Calculated properties

Formula & Space group & Case & Theory & Remark & E_form [eV] \\
\hline
trigonal LaP2Pt2Sr & P-3m1, #164 & neutral missing Pt atom, 24-atom supercell, referenced to the pure elements & r²SCAN+SOC & doubtful: it includes the strain energy of another functional's geometry & 1.4 \\
Y4ZnN3 & P63/mmc & neutral Y-on-Zn antisite, 48-atom cell, from the pure elements & MACE-MPA-0 (machine-learned potential) & - & 1.4 \\
orthorhombic AlGeNi4 & Pmc2_1, #26 & neutral missing Ge atom, 24-atom supercell, referenced to the pure elements & PBEsol & - & 2.7 \\
trigonal Hg2SeTe5Zn4 & P3m1, #156 & neutral missing Te atom (site 2 of 5), 48-atom supercell, referenced to the pure elements & LDA & doubtful: it includes the strain energy of another functional's geometry & 2.2 \\
hexagonal SiSrZn & P6_3/mmc, #194 & neutral missing Sr atom, 24-atom supercell, referenced to the pure elements & PBEsol & - & 3.5 \\
In2S2Se & - & neutral S vacancy in a sheet, 35-atom cell, from the pure elements & HSE06 & doubtful: it includes the strain energy of another functional's geometry & 2.0 \\
Ca2Ir4ZnGe3 & P-4m2 & neutral Ca vacancy, 30-atom cell, from the pure elements & r²SCAN & - & 3.8 \\
tetragonal CoCr2 & I4/mmm, #139 & neutral missing Cr atom, supercell size: 27 atoms, chemical potential limit: Co-rich & r²SCAN & - & 3.0 \\
triclinic AsLa6Sb2Te3 & P-1, #2 & neutral Te antisite on the Sb site, 36-atom supercell, referenced to the pure elements & r²SCAN & - & -0.5 \\
AuCu5Sn4Bi2 & P3m1 & neutral Bi vacancy (next to 6 Cu), 36-atom cell, from the pure elements & MACE-MPA-0 (machine-learned potential) & - & 1.3 \\
orthorhombic AsIrZr & Imm2, #44 & neutral missing Zr atom (16-fold site), 24-atom supercell, referenced to the pure elements & MACE-MPA-0 (machine-learned potential) & - & 3.6 \\
BaCaIr2N2 & P-4m2 & neutral Ir vacancy, 24-atom cell, from the pure elements & PBEsol & doubtful & 1.4 \\
tetragonal AlFeSi & I4mm, #107 & neutral missing Fe atom, 27-atom supercell, referenced to the pure elements & HSE06 & doubtful: it includes the strain energy of another functional's geometry & 2.1 \\
NbMo2Se2Te4 & P3m1 & neutral Mo vacancy (site 2 of 2), 36-atom cell, from the pure elements & PET-OMat-S (machine-learned potential) & doubtful: it includes the strain energy of another functional's geometry & 3.0 \\
trigonal AsGa2In4Sb5 & P3m1, #156 & neutral Ga antisite on the Sb site (site 4 of 5), 36-atom supercell, referenced to the pure elements & PET-OMat-S (machine-learned potential) & - & 1.0 \\
tetragonal Ba2SrZn & P4/mmm, #123 & neutral interstitial Zn, 32-atom supercell, referenced to the pure elements & r²SCAN & - & -0.1 \\
triclinic As4In7P2Sb & P1, #1 & neutral As antisite on the P site (site 2 of 2), 42-atom supercell, referenced to the pure elements & MACE-MPA-0 (machine-learned potential) & - & -0.1 \\
hexagonal FeGeMn & P-62m, #189 & neutral missing Mn atom, 27-atom supercell, referenced to the pure elements & PET-OMat-S (machine-learned potential) & - & 1.3 \\
GaAlAs2 & P3m1 & neutral Ga vacancy (site 1 of 3), 48-atom cell, from the pure elements & PBEsol+D3(BJ) & doubtful: it includes the strain energy of another functional's geometry & 3.5 \\
Mg2ZrRh & C2/m & neutral Rh vacancy, 32-atom cell, from the pure elements & HSE06 & doubtful: it includes the strain energy of another functional's geometry & 2.7 \\
PtSe4Te & - & neutral missing Se atom (next to 2 Pt and 1 Te) in a sheet, 36-atom supercell, referenced to the pure elements & PBEsol & - & 1.3 \\
tetragonal In3Mg12Pt & P4/mmm, #123 & neutral interstitial In, 32-atom supercell, referenced to the pure elements & PBEsol & - & 1.2 \\
tetragonal P2Rh5Sc2 & P4/mmm, #123 & neutral interstitial Rh, 36-atom supercell, referenced to the pure elements & HSE06 & doubtful: it includes the strain energy of another functional's geometry & 1.4 \\
tetragonal InS4Sc2 & I4_1/amd, #141 & neutral missing S atom, 28-atom supercell, referenced to the pure elements & LDA & doubtful: it includes the strain energy of another functional's geometry & 2.9 \\
monoclinic PdSb4Si2Ti8 & C2, #5 & neutral interstitial Si, 30-atom supercell, referenced to the pure elements & MACE-MPA-0 (machine-learned potential) & - & 1.6 \\
trigonal Al3RuSn2Y3 & P31m, #157 & neutral missing Sn atom, 27-atom supercell, referenced to the pure elements & PET-OMAD-S (machine-learned potential) & - & 2.2 \\
cubic N2RbV & Fd-3m, #227 & neutral missing N atom, 32-atom supercell, referenced to the pure elements & HSE06 & doubtful: it includes the strain energy of another functional's geometry & 2.9 \\
trigonal S4Se6Sn4Zr & P3m1, #156 & neutral missing Se atom (site 5 of 6), 45-atom supercell, referenced to the pure elements & mBEEF & doubtful: it includes the strain energy of another functional's geometry & 2.6 \\
Mg2Cd3HgTe6 & P3m1 & neutral Mg vacancy (site 2 of 2), 36-atom cell, from the pure elements & PBEsol & - & 3.6 \\
rhombohedral Ru & R-3m, #166 & neutral single vacancy (site 1 of 2), 36-atom supercell, referenced to the pure elements & SOGGA & doubtful: it includes the strain energy of another functional's geometry & 3.1 \\
trigonal AlNb3V8 & P3m1, #156 & neutral Al antisite on the Nb site (next to 4 Nb and 12 V), 36-atom supercell, referenced to the pure elements & PET-OMat-S (machine-learned potential) & - & 0.3 \\
tetragonal AgCu2Mg3 & P4/mmm, #123 & neutral missing Cu atom, 24-atom supercell, referenced to the pure elements & PBEsol & - & 0.5 \\